First-principles data

## ZrBi (Cmcm, #63)
r2SCAN+rVV10 results
theoretical E_g: 0.00 eV

## ScPdSn (F-43m)
DFT (PBEsol) results
theoretical E_g: 0.00 eV

## B2 MgRh
DFT (r2SCAN) results
theoretical E_g: 0.00 eV

## K3TlAl4Te8 (Cc, #9)
hybrid DFT (HSE06) results
theoretical E_g: 2.59 eV

## Mg(SeCN)2 (C2/m, #12)
hybrid DFT (HSE06) results
theoretical E_g: 4.43 eV

## La2PdAs2 (P63/mmc, #194)
hybrid DFT (HSE06) results
theoretical E_g: 0.00 eV

## La3NS3 (Pnma, #62)
DD-r2SCANH with spin-orbit coupling results
theoretical E_g: 2.50 eV

## CrSeBr (P42/mmc)
r2SCAN+rVV10 results
theoretical E_g: 0.47 eV

## Ba2Cu2Ga (R-3m, #166)
DFT (r2SCAN) results
theoretical E_g: 0.00 eV

## Y2PdIn (Fm-3m)
DFT (PBEsol) results
theoretical E_g: 0.00 eV

## Sr2BN2(N3) (C2/m, #12)
hybrid DFT (HSE06) results
theoretical E_g: 3.59 eV

## Be2BrF3 (P21, #4)
an optimally tuned hybrid with spin-orbit coupling results
theoretical E_g: 9.23 eV